BaPbNb₂O₆ in P4/mmm, #123, neutral O monovacancy (2-fold site), 40-atom cell, from the pure elements / MACE-MPA-0 (machine-learned potential) / ΔEf 3.87 eV
Al2InGaTe4 in I222 / PET-MAD-S 1.6 (machine-learned potential) / enthalpy of formation -0.27 eV/atom